Calculated properties

cubic SrZrO₃(110)/tetragonal InGaP₂(100) [zincblende (110)] heterojunction; r2SCAN+rVV10 with HSE06 band edges; valence band offset of the film with respect to the substrate: -2.76 eV; conduction band offset of the film with respect to the substrate: 0.31 eV
cubic NdN(100)/orthorhombic BaTiO₃(100) heterojunction; r2SCAN+rVV10 with HSE06 band edges (remark: 4f levels left out); valence band offset of the film with respect to the substrate: 2.18 eV; conduction band offset of the film with respect to the substrate: -0.84 eV
cubic ScSe(100)/cubic Li(100) stack; r2SCAN+rVV10; work of separation per unit area: 0.73 J/m2; minimum interfacial distance: 2.38 Å; contact potential difference Φ(film) − Φ(substrate): -0.10 eV
InP₀.₈₁₂₅As₀.₁₈₇₅–InP heterointerface on a (110) InP substrate; HSE06+SOC; conduction band offset of the second layer with respect to the first layer: 0.061 eV; valence band offset of the first layer with respect to the second layer: 0.142 eV; calculated energy gap of the first layer: 1.180 eV; calculated energy gap of the second layer: 1.384 eV
tetragonal AlInP₂(100) [zincblende (110)]/tetragonal AlInAs₂(100) [zincblende (110)] stack; r2SCAN+rVV10; work of separation per unit interface area: 2.02 J/m2; minimum distance across the interface: 2.39 Å; interface dipole: 0.04 eV
Ru₂B₃–CdSe(0001̄) interface; r²SCAN; interfacial energy per unit area (γ_int): 1.06 J/m2
double-layer CoSe; r2SCAN+rVV10; out-of-plane interlayer stiffness: 77.7 GPa/nm; shear stiffness Ks: 26.4 GPa/nm; van der Waals gap (nucleus to nucleus): 2.561 Å
S_As at the Pd(001)/GaAs(001) interface, 1.56×10¹⁴ cm⁻²; r²SCAN (remark: the reference site may not be converged; an idealized interface; this method failed its lab check on Si and Ge); ΔE_seg (GaAs bulk → interface): -1.14 eV
crystalline Nb₃TaN₄/a-HfO₂, with 4.5 O/nm² at the interface; r2SCAN with HSE06 band edges (remark: a learned potential made the glass; doubtful); Schottky barrier to the valence band: 3.299 eV
largely disordered CaZn on amorphous HfO2 with 7 O/nm² between them; r²SCAN (remark: a learned potential made the glass); workfunction of the detached gate metal: 2.847 eV
In₀.₆₂₅Ga₀.₃₇₅As₀.₇₅Sb₀.₂₅–Al₀.₇₅In₀.₂₅Sb heterointerface on a (001) GaSb substrate; HSE06+SOC; conduction band offset of the second layer with respect to the first layer: 1.262 eV; valence band offset of the first layer with respect to the second layer: -0.098 eV; calculated energy gap of the first layer: 0.098 eV; calculated energy gap of the second layer: 1.262 eV
InAs–AlSb heterointerface on a (110) GaSb substrate; HSE06+SOC; conduction band offset of the second layer with respect to the first layer: 1.422 eV; valence band offset of the first layer with respect to the second layer: -0.242 eV; calculated energy gap of the first layer: 0.253 eV; calculated energy gap of the second layer: 1.433 eV [experimental value: the interface of AlSb with InAs: conduction band offset 1.36 eV (AlSb's edge is the higher, 298 K); the interface of InAs with AlSb: valence band offset 0.11 eV (AlSb's edge is the higher, 300 K)]
a-Al₀.₈P₀.₂O₁.₇/GaN interface; dielectric-dependent PBE0 (remark: a learned potential made the glass); calculated Eg (insulator): 8.117 eV
C54-TiSi₂(111)//Si(001) interface, B on Si site, 0.56×10¹⁴ cm⁻²; r²SCAN (remark: another sort of site lies lower; an idealized interface; this method failed its lab check); change in n-type Schottky barrier height (doped − undoped): 0.05 eV
monoclinic TiO(201̄)/hexagonal ScAl₃C₃(0001) stack; r2SCAN+rVV10; minimum interfacial distance: 2.05 Å; interface dipole: 0.42 eV
Pd₂B–H-terminated diamond(100) interface; r2SCAN with HSE06 band edges (remark: this method failed its lab check); Schottky barrier to the conduction band: 4.66 eV; Schottky barrier to the valence band: 0.64 eV
tetragonal CuGaS₂(101)/trigonal SnS₂(0001) stack; r2SCAN+rVV10; work of separation per unit area: 0.29 J/m2; minimum interfacial distance: 2.22 Å; interface dipole: 0.01 eV
cubic Li₂O(111)/trigonal MgO₂H₂(0001) heterojunction; r2SCAN+rVV10 with HSE06 band edges; valence band offset of the film with respect to the substrate: 1.21 eV; conduction band offset of the film with respect to the substrate: 1.33 eV
monoclinic ZrSe₃(001)/hexagonal ZnO(112̄0) heterojunction; r2SCAN+rVV10 with HSE06 band edges; valence band offset of the film with respect to the substrate: 0.72 eV; conduction band offset of the film with respect to the substrate: -0.85 eV
2D heterostructure SnSe₂/W₀.₇₅Mo₀.₂₅Te₂; r2SCAN+rVV10 (remark: unreliable, as it has next to no gap); binding energy per unit area: 15.40 meV Å⁻²; interlayer separation: 3.684 Å; interface dipole: 0.388 eV
P-3m1 SrMg2N2(0001) on F-43m GaN(110); r2SCAN+rVV10 with HSE06 band edges; valence band offset of the film with respect to the substrate: 0.70 eV; conduction band offset of the film with respect to the substrate: 0.64 eV
Ni2Ge on β-Ga2O3(001); r²SCAN; interfacial energy per unit area (γ_int): 1.76 J/m2
interfacial N occupying an Ge-or-Si site in the C49-TiSi₂(010)/Si₀.₅Ge₀.₅(001) contact, 0.81×10¹⁴ cm⁻²; r²SCAN (remark: another sort of site lies lower; an idealized interface; this method failed its lab check); ΔE_seg (Si₀.₅Ge₀.₅ bulk → interface): -2.48 eV; E_interface − E_bulk(C49-TiSi₂) of the dopant: -2.23 eV; change in n-type Schottky barrier height (doped − undoped): 0.02 eV
Sc₃Si₅–Si(110) interface, with Zr segregation; r2SCAN with HSE06 band edges (remark: this method failed its lab check); Schottky barrier to the conduction band: 0.59 eV; Schottky barrier to the valence band: 0.53 eV